r2SCAN+rVV10 gives Mn_6 on clean TiN(100) (unreacted with the surface) (remark: this method missed its lab check) an energy of the heaped or upright form less the flat-lying form of 0.14 eV. HSE06+D3(BJ)//r2SCAN+rVV10 predicts that Pt_4 on clean MgO(100) (unreacted with the surface) (remark: the same calculation in r2SCAN+rVV10 missed its lab check; the flat form isn't level) has an energy of the heaped or upright form less the flat-lying form of -1.98 eV. r2SCAN+rVV10 predicts that Co_5 on Ru(0001)-(2×2)-O (0.25 ML, hcp sites) (unreacted with the surface) (remark: this method missed its lab check; rests on an intact structure that is metastable against reacting with the surface; the slab's magnetism may be an artefact) has an energy of the heaped or upright form less the flat-lying form of 0.29 eV. r2SCAN+rVV10 predicts that a 6-atom Rh cluster on α-cristobalite SiO2(101) with 2.4 OSiMe3 and 2.4 OH per nm² (unreacted with the surface) (remark: this method missed its lab check; may include a change of the surface itself; an atom lies within the surface; the flat form isn't level) has an energy of the heaped or upright form less the flat-lying form of -2.13 eV.